Relaxed structures from a DFT study of Mo on Si's site at the C core of the basal 30° Shockley partial in SiC (P63mc)

They can include metastable forms and reference structures, such as a clean host or a free molecule. Learned potentials proposed many of the starting structures, and made any amorphous part.

The defect in the dipole's cell (C448MoSi447, charge +2), relaxed in r2SCAN:
896
Lattice="19.1785 -20.1684 -0.681 18.2296 20.1684 0.7312 0 0 12.3107" pbc="T T T"
Si 17.156 0.31 0.037
Si 20.821 -2.199 0.136
C 15.4 -0.33 0.093
Si 11.911 0.212 0.069
C 17.267 -17.956 0.19
Si 20.821 -17.33 0.193
C 20.883 -15.44 0.248
C 20.897 -5.352 0.244
Si 19.107 -4.728 0.231
C 19.053 -2.833 0.162
C 24.432 -2.799 0.187
Si 15.499 -2.224 0.197
Si 26.209 -2.136 0.198
C 15.55 -15.433 0.285
Si 19.105 -14.806 0.259
C 19.139 -12.912 0.29
C 24.497 -12.922 0.314
Si 15.582 -12.287 0.325
Si 20.919 -12.285 0.291
C 15.592 -10.402 0.325
C 20.931 -10.396 0.303
Si 17.368 -9.771 0.302
Si 22.71 -9.758 0.324
C 17.362 -7.878 0.285
C 22.706 -7.859 0.319
Si 15.583 -7.262 0.299
Si 20.917 -7.242 0.285
C 15.564 -5.375 0.273
Si 13.786 -4.762 0.312
Si 24.473 -4.694 0.28
C 13.745 -2.863 0.277
Si 10.254 -2.331 0.332
C 13.805 -12.902 0.364
Si 26.282 -12.297 0.365
C 10.257 -10.388 0.426
C 26.287 -10.402 0.386
Si 12.037 -9.775 0.375
C 12.033 -7.89 0.356
Si 10.254 -7.288 0.415
Si 26.284 -7.208 0.394
C 10.25 -5.41 0.418
C 26.281 -5.299 0.36
Si 28.069 -9.763 0.454
C 28.066 -7.856 0.479
Si 8.479 -4.791 0.49
Si 29.894 -4.697 0.544
C 8.488 -2.9 0.522
Si 8.649 0.178 0.538
C 31.672 -5.35 0.597
C 29.939 -2.801 0.604
Si 4.99 -2.226 0.642
C 3.217 -2.843 0.661
Si 31.752 -2.19 0.689
C 5.07 -0.327 0.738
C 31.879 -0.297 0.836
Si 3.313 0.311 0.77
Si 35.416 0.322 0.835
Si 30.141 0.345 0.91
C 3.418 2.203 0.87
Si 6.971 2.819 0.925
C 8.83 2.149 1.002
C 30.202 2.243 1.025
Si 33.735 2.846 0.96
C 7.081 4.693 0.998
Si 5.277 5.353 0.964
Si 28.48 2.973 1.143
Si 32.015 5.376 1.069
C 10.695 7.217 1.131
C 28.49 4.829 1.164
Si 10.732 5.324 1.172
Si 26.711 5.422 1.242
C 26.709 7.3 1.232
Si 12.484 7.864 1.214
Si 28.488 7.905 1.172
C 12.466 9.755 1.22
Si 24.927 10.399 1.227
C 24.929 12.283 1.221
Si 12.473 12.926 1.25
C 24.999 2.253 1.317
C 12.511 4.683 1.274
C 23.184 4.754 1.324
Si 16.089 5.355 1.337
Si 21.408 5.374 1.346
C 16.055 7.247 1.29
C 21.385 7.266 1.312
Si 17.834 7.88 1.309
Si 23.156 7.898 1.286
C 17.819 9.767 1.295
C 23.15 9.779 1.266
Si 14.253 10.395 1.265
Si 19.599 10.401 1.293
C 14.253 12.292 1.283
C 19.603 12.294 1.299
Si 17.828 12.917 1.308
Si 23.157 12.907 1.268
C 17.852 14.806 1.338
C 23.173 14.794 1.297
Si 16.079 15.439 1.338
Si 21.406 15.429 1.333
Si 25.075 0.354 1.439
C 14.372 2.188 1.445
C 19.711 2.216 1.433
Si 12.589 2.795 1.416
Si 17.929 2.839 1.435
Si 23.227 2.866 1.374
C 17.869 4.727 1.365
C 16.13 17.334 1.398
Si 17.918 17.964 1.414
C 23.344 -0.296 1.529
Si 19.814 0.321 1.539
C 18 19.86 1.492
C 18.063 -0.321 1.58
Si 14.476 0.293 1.613
C 19.927 -17.958 1.718
Si 18.159 -17.327 1.737
C 16.396 -2.846 1.735
C 21.731 -2.821 1.698
Si 18.156 -2.211 1.69
Si 23.503 -2.18 1.691
C 12.675 -0.358 1.708
C 18.212 -15.438 1.792
Si 16.442 -14.804 1.823
Si 21.78 -14.809 1.797
C 21.816 -12.914 1.828
Si 18.248 -12.288 1.834
C 18.259 -10.4 1.84
Si 20.036 -9.765 1.839
C 14.695 -7.879 1.847
C 20.03 -7.87 1.826
Si 18.248 -7.252 1.817
C 18.227 -5.363 1.782
C 23.582 -5.333 1.821
Si 16.445 -4.741 1.794
Si 21.783 -4.716 1.777
C 27.207 -2.721 1.817
Si 12.839 -2.249 1.812
C 16.47 -12.911 1.854
Si 12.923 -12.275 1.914
Si 23.598 -12.286 1.853
C 12.927 -10.396 1.906
C 23.608 -10.394 1.87
Si 14.702 -9.772 1.867
Si 25.39 -9.754 1.916
C 25.387 -7.847 1.922
Si 12.914 -7.269 1.883
Si 23.596 -7.227 1.862
C 12.895 -5.377 1.867
Si 11.116 -4.764 1.942
Si 27.191 -4.652 1.905
C 11.07 -2.827 1.945
Si 9.365 -9.775 1.974
C 9.362 -7.895 1.96
Si 7.589 -7.278 2.019
Si 28.966 -7.22 2.036
C 7.598 -5.396 2.039
C 28.975 -5.318 2.052
Si 5.837 -4.752 2.1
Si 7.664 -2.265 2.104
Si 29.051 -2.158 2.145
Si 32.58 -4.72 2.16
C 5.878 -2.849 2.154
C 32.631 -2.825 2.227
Si 2.342 -2.21 2.211
C 7.835 -0.344 2.172
Si 34.429 -2.2 2.265
C 2.417 -0.313 2.287
Si 0.66 0.319 2.312
Si 6.011 0.288 2.265
Si 27.636 0.551 2.349
C 34.519 -0.305 2.363
Si 32.759 0.33 2.401
C 6.121 2.177 2.44
Si 4.322 2.827 2.426
C 29.274 -0.293 2.455
C 32.843 2.22 2.495
C 4.389 4.715 2.487
Si 31.09 2.862 2.566
C 9.798 4.663 2.642
C 31.124 4.751 2.614
Si 7.995 5.324 2.568
C 8.008 7.225 2.586
C 27.62 2.37 2.706
Si 9.839 2.775 2.691
Si 29.369 5.419 2.695
C 29.376 7.298 2.703
Si 9.791 7.861 2.663
C 9.788 9.757 2.683
Si 25.853 2.919 2.826
C 25.828 4.793 2.799
Si 13.415 5.341 2.82
Si 24.056 5.398 2.847
C 13.379 7.234 2.769
C 24.044 7.284 2.822
Si 15.163 7.873 2.818
Si 20.498 7.886 2.849
Si 25.819 7.904 2.777
C 15.146 9.761 2.81
C 20.487 9.772 2.831
C 25.816 9.78 2.758
Si 11.571 10.398 2.75
Si 16.929 10.398 2.831
Si 22.263 10.403 2.809
C 11.57 12.301 2.774
C 16.932 12.293 2.843
C 22.267 12.293 2.809
Si 15.153 12.918 2.832
Si 20.495 12.915 2.838
C 11.626 2.137 2.915
C 22.359 2.231 2.933
C 15.2 4.716 2.879
C 20.53 4.737 2.898
Si 18.753 5.364 2.896
C 18.723 7.257 2.855
C 15.177 14.809 2.862
C 20.515 14.803 2.867
Si 18.746 15.436 2.886
C 18.793 17.331 2.942
C 26.055 -0.246 2.992
Si 22.45 0.336 3.05
C 17.05 2.206 2.986
Si 15.267 2.829 2.972
Si 20.583 2.849 2.957
C 15.411 -0.335 3.141
C 20.702 -0.31 3.097
Si 17.162 0.31 3.097
C 19.052 -2.833 3.242
Si 20.818 -2.198 3.216
C 17.267 -17.956 3.267
Si 20.826 -17.331 3.268
C 20.884 -15.441 3.325
Si 19.106 -14.807 3.336
C 15.565 -5.375 3.347
C 20.896 -5.352 3.323
Si 19.106 -4.729 3.31
C 13.747 -2.868 3.336
C 24.449 -2.786 3.263
Si 15.5 -2.227 3.263
Si 26.237 -2.116 3.282
Si 11.802 0.245 3.309
C 15.551 -15.433 3.362
C 13.805 -12.902 3.441
C 19.139 -12.912 3.368
C 24.498 -12.921 3.391
Si 15.583 -12.287 3.401
Si 20.92 -12.286 3.369
Si 26.284 -12.3 3.441
C 15.592 -10.402 3.4
C 20.931 -10.396 3.38
Si 17.368 -9.771 3.379
Si 22.71 -9.759 3.402
C 12.033 -7.89 3.433
C 17.362 -7.878 3.361
C 22.705 -7.861 3.397
Si 15.584 -7.263 3.377
Si 20.917 -7.242 3.363
C 26.283 -5.299 3.436
Si 13.787 -4.763 3.386
Si 24.479 -4.688 3.357
C 10.256 -10.387 3.504
C 26.287 -10.402 3.464
Si 12.036 -9.775 3.451
Si 28.069 -9.762 3.532
Si 10.253 -7.288 3.484
Si 26.284 -7.207 3.47
C 10.248 -5.412 3.489
C 28.067 -7.855 3.556
Si 8.476 -4.792 3.578
Si 29.893 -4.698 3.627
C 8.475 -2.908 3.634
Si 10.233 -2.319 3.593
C 31.672 -5.35 3.676
C 3.219 -2.842 3.731
C 29.935 -2.803 3.694
Si 4.995 -2.223 3.712
Si 31.747 -2.186 3.774
C 5.082 -0.323 3.78
Si 3.321 0.311 3.827
Si 8.603 0.264 3.831
C 31.859 -0.293 3.932
Si 35.418 0.322 3.913
C 3.424 2.203 3.944
Si 30.101 0.353 4.005
Si 7.03 2.812 4.02
Si 33.735 2.847 4.037
Si 5.291 5.35 4.043
C 8.814 2.143 4.08
C 30.204 2.241 4.109
C 7.081 4.698 4.074
Si 32.016 5.376 4.147
C 10.224 -0.504 4.155
Si 28.474 2.929 4.23
C 28.486 4.804 4.245
Si 10.714 5.317 4.221
C 10.694 7.219 4.208
C 12.51 4.692 4.343
Si 26.713 5.416 4.32
C 26.71 7.297 4.31
Si 12.479 7.863 4.292
Si 28.487 7.907 4.25
C 12.466 9.756 4.298
C 23.15 9.779 4.343
Si 14.252 10.395 4.343
Si 24.927 10.4 4.303
C 24.929 12.285 4.296
Si 12.473 12.926 4.328
Si 23.158 12.909 4.342
C 24.999 2.263 4.391
Si 23.228 2.867 4.45
C 17.869 4.727 4.444
C 23.183 4.755 4.402
Si 16.088 5.354 4.417
Si 21.409 5.375 4.423
C 16.055 7.248 4.369
C 21.385 7.267 4.39
Si 17.834 7.88 4.387
Si 23.156 7.898 4.363
C 17.819 9.767 4.373
Si 19.599 10.401 4.371
C 14.253 12.292 4.361
C 19.603 12.294 4.376
Si 17.828 12.917 4.386
C 17.852 14.806 4.416
C 23.174 14.796 4.368
Si 16.08 15.439 4.416
Si 21.407 15.431 4.408
Si 25.115 0.371 4.5
C 14.367 2.192 4.508
C 19.709 2.216 4.513
Si 12.562 2.803 4.453
Si 17.928 2.838 4.515
C 16.131 17.334 4.476
Si 17.918 17.964 4.492
C 23.365 -0.288 4.59
Si 19.804 0.32 4.62
C 18 19.86 4.57
C 18.046 -0.32 4.662
Si 14.548 0.295 4.672
C 19.929 -17.96 4.793
Si 18.16 -17.328 4.814
C 16.386 -2.842 4.815
C 21.735 -2.819 4.773
Si 18.149 -2.21 4.768
Si 23.508 -2.172 4.764
C 12.854 -0.365 4.758
C 18.213 -15.439 4.87
Si 16.442 -14.804 4.901
Si 21.781 -14.807 4.874
C 16.469 -12.911 4.932
C 21.815 -12.912 4.906
Si 18.248 -12.288 4.912
Si 23.6 -12.288 4.929
C 18.258 -10.4 4.918
C 23.609 -10.394 4.948
Si 14.707 -9.777 4.944
Si 20.036 -9.765 4.916
C 14.706 -7.892 4.925
C 20.029 -7.87 4.903
Si 18.246 -7.252 4.895
Si 23.597 -7.227 4.938
C 12.928 -5.418 4.944
C 18.223 -5.363 4.86
C 23.583 -5.334 4.895
Si 16.44 -4.739 4.873
Si 21.785 -4.715 4.853
C 27.198 -2.731 4.898
Si 12.879 -2.267 4.883
Si 12.923 -12.274 4.991
C 12.928 -10.395 4.983
Si 25.391 -9.755 4.993
C 9.365 -7.888 5.038
C 25.388 -7.846 4.999
Si 12.931 -7.289 4.961
Si 11.156 -4.84 5.015
Si 27.188 -4.656 4.983
C 11.169 -3.007 5.016
Si 9.366 -9.771 5.052
Si 7.588 -7.279 5.097
Si 28.965 -7.222 5.114
C 7.59 -5.402 5.118
C 28.973 -5.322 5.131
Si 5.826 -4.758 5.178
Si 32.582 -4.722 5.237
C 5.842 -2.867 5.234
Si 7.598 -2.255 5.187
Si 29.022 -2.146 5.224
C 32.636 -2.828 5.303
Si 2.349 -2.21 5.287
Si 34.431 -2.2 5.341
C 7.613 -0.354 5.274
C 2.435 -0.313 5.361
C 34.526 -0.306 5.438
Si 0.668 0.318 5.388
Si 5.923 0.303 5.356
C 29.161 -0.262 5.516
Si 32.771 0.332 5.47
C 6.099 2.19 5.516
Si 4.324 2.835 5.504
C 32.847 2.221 5.572
Si 31.094 2.864 5.64
C 4.385 4.722 5.563
Si 7.999 5.319 5.638
Si 9.812 2.749 5.695
C 9.798 4.655 5.71
C 31.126 4.753 5.691
C 8.008 7.224 5.664
Si 9.791 7.859 5.737
C 27.591 2.374 5.779
Si 29.371 5.422 5.764
C 13.376 7.232 5.847
C 29.377 7.299 5.778
C 9.787 9.757 5.761
C 25.816 9.782 5.835
Si 11.571 10.398 5.827
C 10.246 -0.514 5.894
Si 25.839 2.93 5.901
C 25.822 4.8 5.879
Si 13.406 5.335 5.892
Si 24.053 5.402 5.925
C 18.724 7.257 5.932
C 24.043 7.286 5.9
Si 15.16 7.872 5.895
Si 20.498 7.887 5.926
Si 25.819 7.905 5.854
C 15.145 9.761 5.888
C 20.487 9.773 5.908
Si 16.929 10.397 5.909
Si 22.264 10.404 5.886
C 11.569 12.301 5.852
C 16.932 12.292 5.92
C 22.269 12.294 5.886
Si 15.154 12.918 5.909
Si 20.495 12.916 5.915
C 15.178 14.808 5.939
C 20.517 14.804 5.944
C 25.948 -0.284 6.049
C 11.641 2.156 5.969
C 22.363 2.231 6.011
Si 15.249 2.827 6.043
Si 20.585 2.849 6.035
C 15.194 4.715 5.958
C 20.531 4.737 5.975
Si 18.754 5.364 5.973
Si 18.748 15.437 5.963
C 18.796 17.332 6.02
Si 22.462 0.336 6.117
Si 27.59 0.555 6.142
C 17.04 2.207 6.066
C 15.399 -0.329 6.25
C 20.71 -0.31 6.17
Si 11.873 0.26 6.207
Si 17.154 0.311 6.193
C 17.267 -17.956 6.345
Si 20.823 -17.33 6.345
C 19.054 -2.833 6.317
C 24.432 -2.799 6.343
Si 20.821 -2.199 6.292
C 15.55 -15.433 6.44
C 20.883 -15.441 6.402
Si 19.106 -14.806 6.414
C 19.139 -12.912 6.445
Si 20.92 -12.286 6.446
C 17.362 -7.878 6.441
Si 20.918 -7.242 6.44
C 15.563 -5.374 6.428
C 20.897 -5.352 6.399
Si 19.107 -4.729 6.386
Si 24.473 -4.694 6.435
C 13.744 -2.862 6.432
Si 15.497 -2.222 6.352
Si 26.209 -2.136 6.354
C 13.805 -12.902 6.519
C 24.499 -12.925 6.469
Si 15.582 -12.287 6.48
Si 26.284 -12.301 6.514
C 15.592 -10.402 6.48
C 20.931 -10.396 6.458
C 26.287 -10.403 6.541
Si 12.037 -9.775 6.531
Si 17.368 -9.771 6.458
Si 22.71 -9.758 6.479
C 12.033 -7.891 6.511
C 22.706 -7.859 6.474
Si 15.583 -7.262 6.455
Si 26.284 -7.208 6.549
C 26.281 -5.299 6.515
Si 13.785 -4.759 6.467
Si 10.25 -2.323 6.486
C 10.257 -10.389 6.582
Si 28.069 -9.763 6.609
C 28.066 -7.856 6.635
Si 10.254 -7.288 6.571
C 10.25 -5.412 6.573
Si 8.479 -4.791 6.643
Si 29.894 -4.697 6.7
C 8.486 -2.907 6.677
Si 8.664 0.237 6.725
C 31.672 -5.35 6.753
C 3.216 -2.844 6.815
C 29.939 -2.801 6.759
Si 4.99 -2.226 6.795
Si 31.752 -2.19 6.845
C 5.067 -0.328 6.889
Si 3.314 0.312 6.923
C 31.879 -0.297 6.991
Si 35.416 0.322 6.99
C 3.418 2.203 7.02
Si 30.141 0.345 7.065
C 8.84 2.11 7.134
Si 7.037 2.792 7.083
Si 33.735 2.846 7.115
C 7.087 4.685 7.15
Si 5.293 5.344 7.117
C 30.202 2.243 7.181
Si 32.015 5.376 7.225
Si 28.48 2.973 7.298
C 28.49 4.829 7.319
Si 10.704 5.306 7.28
C 10.69 7.212 7.286
Si 28.488 7.905 7.328
C 12.499 4.686 7.425
Si 26.711 5.422 7.397
C 16.055 7.248 7.445
C 26.708 7.3 7.387
Si 12.476 7.861 7.367
Si 23.156 7.898 7.441
C 12.465 9.754 7.376
C 23.15 9.779 7.421
Si 14.251 10.394 7.42
Si 19.599 10.401 7.448
Si 24.927 10.399 7.381
C 14.253 12.292 7.439
C 24.929 12.283 7.375
Si 12.473 12.926 7.405
Si 23.158 12.907 7.422
C 23.172 14.792 7.45
C 25 2.253 7.473
Si 12.537 2.793 7.516
Si 23.227 2.866 7.53
C 17.869 4.728 7.521
C 23.184 4.754 7.48
Si 16.087 5.355 7.491
Si 21.409 5.375 7.502
C 21.385 7.266 7.467
Si 17.834 7.88 7.464
C 17.819 9.767 7.45
C 19.603 12.294 7.454
Si 17.828 12.917 7.463
C 17.852 14.806 7.493
Si 16.079 15.439 7.493
Si 21.406 15.429 7.488
Si 25.075 0.354 7.595
C 14.342 2.191 7.589
C 19.709 2.217 7.589
Si 17.927 2.839 7.589
C 16.13 17.334 7.554
Si 17.918 17.964 7.569
C 18 19.86 7.646
C 18.063 -0.321 7.735
C 23.344 -0.296 7.685
Si 19.813 0.321 7.695
Si 18.156 -2.211 7.845
Si 23.503 -2.18 7.847
Si 14.461 0.297 7.761
C 19.926 -17.958 7.871
Si 18.159 -17.327 7.892
C 18.212 -15.438 7.947
Si 21.781 -14.81 7.95
C 18.226 -5.364 7.937
Si 16.445 -4.741 7.949
Si 21.783 -4.716 7.932
C 16.396 -2.846 7.89
C 21.731 -2.822 7.853
C 12.665 -0.351 7.853
Si 16.442 -14.804 7.978
C 16.469 -12.911 8.01
C 21.816 -12.914 7.983
Si 18.248 -12.288 7.989
Si 23.598 -12.287 8.003
C 18.259 -10.4 7.995
C 23.608 -10.394 8.025
Si 14.702 -9.772 8.022
Si 20.036 -9.765 7.994
C 14.695 -7.879 8.002
C 20.03 -7.87 7.981
Si 12.914 -7.269 8.038
Si 18.248 -7.252 7.973
Si 23.596 -7.227 8.017
C 12.895 -5.379 8.021
C 23.582 -5.333 7.976
C 27.207 -2.721 7.973
Si 12.833 -2.24 7.962
Si 12.923 -12.275 8.069
C 12.927 -10.396 8.061
Si 9.365 -9.775 8.129
Si 25.39 -9.755 8.069
C 9.362 -7.896 8.115
C 25.387 -7.847 8.077
Si 11.116 -4.764 8.095
Si 27.191 -4.652 8.06
C 11.068 -2.831 8.1
Si 7.589 -7.279 8.174
Si 28.965 -7.221 8.191
C 7.597 -5.4 8.194
C 28.975 -5.318 8.208
Si 5.834 -4.756 8.254
Si 32.58 -4.721 8.315
C 5.87 -2.859 8.309
Si 7.655 -2.279 8.252
Si 29.051 -2.158 8.3
C 7.809 -0.384 8.316
C 32.631 -2.825 8.383
Si 2.341 -2.21 8.365
Si 34.429 -2.2 8.42
C 2.415 -0.313 8.44
Si 6.005 0.279 8.415
C 34.519 -0.305 8.519
Si 0.659 0.319 8.466
Si 27.636 0.551 8.504
C 29.274 -0.293 8.61
Si 32.76 0.33 8.556
C 6.105 2.172 8.582
Si 4.32 2.824 8.574
C 4.387 4.714 8.639
C 32.844 2.22 8.65
Si 9.784 2.725 8.739
Si 31.091 2.862 8.721
Si 7.99 5.316 8.709
C 8.005 7.22 8.741
C 9.786 4.638 8.784
C 31.124 4.751 8.77
Si 29.369 5.42 8.85
Si 9.786 7.856 8.808
C 9.787 9.753 8.84
C 27.62 2.37 8.861
C 13.377 7.232 8.923
C 29.376 7.298 8.859
Si 25.819 7.904 8.933
C 25.815 9.78 8.913
Si 11.57 10.396 8.904
C 11.569 12.299 8.93
Si 25.853 2.919 8.982
C 15.194 4.714 9.032
C 25.828 4.793 8.955
Si 13.409 5.338 8.957
Si 24.057 5.398 9.002
C 18.723 7.257 9.01
C 24.044 7.284 8.977
Si 15.161 7.872 8.972
Si 20.498 7.886 9.004
C 15.144 9.76 8.966
C 20.487 9.772 8.986
Si 16.929 10.397 8.986
Si 22.263 10.403 8.964
C 16.932 12.292 8.998
C 22.267 12.292 8.964
Si 15.153 12.917 8.987
Si 20.495 12.915 8.993
C 15.177 14.808 9.017
C 20.515 14.802 9.022
Si 18.746 15.436 9.041
C 26.055 -0.246 9.147
C 11.6 2.133 9.072
C 17.042 2.206 9.138
C 22.359 2.231 9.089
Si 15.254 2.828 9.109
Si 20.583 2.849 9.112
C 20.53 4.737 9.053
Si 18.752 5.364 9.051
C 18.792 17.33 9.097
Si 17.159 0.309 9.249
Si 22.45 0.336 9.205
C 15.408 -0.334 9.291
C 20.702 -0.311 9.252
C 17.267 -17.956 9.422
Si 20.822 -17.33 9.422
C 19.052 -2.833 9.397
C 24.449 -2.787 9.419
Si 15.499 -2.227 9.415
Si 20.818 -2.198 9.372
Si 26.237 -2.116 9.437
Si 11.8 0.241 9.447
C 15.551 -15.433 9.517
C 20.883 -15.441 9.479
Si 19.105 -14.806 9.491
C 19.139 -12.912 9.523
C 24.495 -12.921 9.546
Si 20.919 -12.285 9.523
C 20.93 -10.396 9.536
Si 17.368 -9.771 9.535
C 17.362 -7.878 9.517
Si 15.584 -7.263 9.532
Si 20.917 -7.242 9.518
C 15.564 -5.375 9.502
C 20.896 -5.352 9.478
Si 13.787 -4.764 9.538
Si 19.106 -4.729 9.465
Si 24.479 -4.688 9.512
C 13.746 -2.868 9.486
C 13.805 -12.902 9.597
Si 15.583 -12.287 9.556
Si 26.28 -12.298 9.587
C 15.592 -10.402 9.555
C 26.286 -10.402 9.619
Si 12.037 -9.775 9.607
Si 22.71 -9.759 9.557
C 12.034 -7.891 9.588
C 22.705 -7.861 9.552
Si 10.254 -7.29 9.639
Si 26.284 -7.208 9.625
C 10.249 -5.414 9.644
C 26.283 -5.299 9.591
C 10.256 -10.387 9.66
Si 28.069 -9.764 9.686
C 28.067 -7.856 9.712
Si 8.476 -4.799 9.732
Si 10.231 -2.329 9.741
C 31.672 -5.351 9.831
Si 29.893 -4.698 9.782
C 8.473 -2.918 9.787
C 29.935 -2.803 9.849
C 3.216 -2.844 9.887
Si 4.99 -2.228 9.864
Si 31.747 -2.186 9.929
C 5.073 -0.328 9.934
Si 8.568 0.199 9.939
Si 3.315 0.31 9.981
C 31.859 -0.293 10.087
Si 35.418 0.322 10.068
C 3.419 2.202 10.096
Si 30.101 0.353 10.16
C 8.745 2.093 10.173
Si 6.974 2.807 10.156
Si 33.736 2.847 10.193
C 7.072 4.692 10.226
Si 5.278 5.352 10.192
C 10.215 -0.504 10.305
C 30.204 2.241 10.265
Si 10.717 5.306 10.326
Si 32.016 5.376 10.302
Si 28.474 2.929 10.385
C 28.486 4.804 10.401
C 10.687 7.205 10.363
Si 12.481 7.857 10.446
Si 28.487 7.907 10.406
C 24.999 2.262 10.547
C 12.505 4.688 10.496
Si 26.713 5.416 10.475
C 16.054 7.246 10.523
C 21.385 7.267 10.545
C 26.71 7.297 10.465
Si 17.834 7.879 10.542
Si 23.156 7.898 10.518
C 12.463 9.751 10.454
C 17.819 9.766 10.528
C 23.15 9.779 10.498
Si 14.251 10.393 10.498
Si 19.599 10.4 10.526
Si 24.927 10.4 10.459
C 14.252 12.29 10.517
C 19.603 12.294 10.532
C 24.929 12.284 10.452
Si 12.472 12.925 10.483
Si 17.828 12.916 10.541
Si 23.157 12.906 10.498
C 23.172 14.792 10.524
Si 12.576 2.807 10.565
Si 23.228 2.867 10.605
C 17.867 4.726 10.598
C 23.184 4.755 10.557
Si 16.086 5.353 10.568
Si 21.409 5.375 10.578
C 17.852 14.805 10.571
Si 16.08 15.439 10.571
Si 21.406 15.429 10.563
C 16.131 17.334 10.631
Si 17.918 17.964 10.647
C 23.365 -0.288 10.745
Si 25.115 0.371 10.655
C 14.368 2.188 10.662
C 19.707 2.216 10.667
Si 17.925 2.837 10.667
C 18.001 19.86 10.726
C 18.044 -0.32 10.815
Si 14.551 0.289 10.824
Si 19.803 0.32 10.774
C 19.929 -17.959 10.95
C 21.735 -2.819 10.928
Si 18.149 -2.21 10.923
Si 23.508 -2.172 10.919
C 12.854 -0.372 10.904
Si 18.16 -17.328 10.97
C 18.213 -15.438 11.025
Si 21.775 -14.806 11.029
C 18.223 -5.363 11.015
Si 16.439 -4.74 11.027
Si 21.785 -4.715 11.009
C 16.385 -2.842 10.969
Si 12.883 -2.277 11.034
Si 16.441 -14.804 11.057
C 16.469 -12.91 11.088
C 21.814 -12.911 11.061
Si 12.923 -12.274 11.146
Si 18.248 -12.287 11.067
Si 23.597 -12.285 11.083
C 12.928 -10.394 11.139
C 18.258 -10.4 11.073
C 23.608 -10.394 11.103
Si 14.707 -9.777 11.1
Si 20.035 -9.765 11.072
Si 25.39 -9.754 11.148
C 14.706 -7.892 11.08
C 20.029 -7.87 11.059
Si 12.931 -7.289 11.116
Si 18.246 -7.252 11.051
Si 23.596 -7.227 11.093
C 12.928 -5.417 11.099
C 23.583 -5.334 11.05
Si 27.188 -4.656 11.139
C 27.198 -2.731 11.054
Si 9.366 -9.771 11.207
C 9.365 -7.888 11.194
C 25.388 -7.847 11.154
Si 11.155 -4.843 11.17
C 11.168 -3.005 11.17
Si 7.588 -7.281 11.253
Si 28.965 -7.222 11.269
C 7.589 -5.402 11.275
C 28.973 -5.322 11.286
Si 5.823 -4.763 11.333
Si 7.592 -2.277 11.335
Si 32.582 -4.722 11.392
C 5.837 -2.872 11.389
Si 2.348 -2.21 11.444
Si 29.022 -2.146 11.379
C 7.599 -0.371 11.417
C 32.636 -2.828 11.458
Si 34.431 -2.2 11.497
C 2.434 -0.313 11.519
Si 0.667 0.318 11.544
Si 5.908 0.291 11.508
C 34.526 -0.306 11.594
Si 32.771 0.332 11.625
C 29.161 -0.262 11.671
C 6.084 2.184 11.671
C 32.847 2.221 11.727
Si 4.304 2.836 11.658
C 4.381 4.722 11.718
Mo 9.841 2.688 11.794
Si 31.095 2.865 11.795
C 31.126 4.753 11.846
Si 7.949 5.335 11.787
C 8.003 7.226 11.818
C 27.591 2.374 11.934
C 9.782 4.674 11.886
Si 29.371 5.422 11.919
C 29.377 7.299 11.933
Si 9.791 7.856 11.892
C 9.787 9.752 11.916
C 10.254 -0.497 12.023
C 25.822 4.8 12.034
Si 13.41 5.334 12.047
C 13.377 7.228 12.002
Si 15.163 7.87 12.05
Si 25.819 7.905 12.01
C 15.144 9.759 12.043
C 25.816 9.782 11.99
Si 11.571 10.396 11.983
Si 22.264 10.403 12.042
C 11.569 12.299 12.007
C 22.268 12.294 12.042
Si 25.839 2.93 12.056
C 15.194 4.712 12.112
C 20.531 4.737 12.13
Si 18.753 5.363 12.128
Si 24.053 5.402 12.08
C 18.723 7.257 12.087
C 24.043 7.286 12.055
Si 20.498 7.886 12.082
C 20.487 9.772 12.064
Si 16.929 10.397 12.064
C 16.932 12.292 12.075
Si 15.153 12.917 12.065
Si 20.495 12.915 12.071
C 15.178 14.807 12.095
C 20.517 14.804 12.1
Si 18.747 15.437 12.119
C 25.948 -0.284 12.204
C 11.74 2.128 12.164
C 17.042 2.206 12.219
C 22.362 2.231 12.165
Si 15.256 2.826 12.199
Si 20.585 2.848 12.189
C 18.796 17.332 12.176
C 20.71 -0.31 12.325
Si 22.461 0.336 12.272
Si 27.59 0.555 12.297
